- monoclinic Na2LiTl2Br5 (space group C2/m): hybrid DFT (HSE06) formation energy from the elements -1.39 eV atom⁻¹
- rhombohedral Mg4Cu2In (space group R-3m): HSEsol calculated bandgap 0.00 eV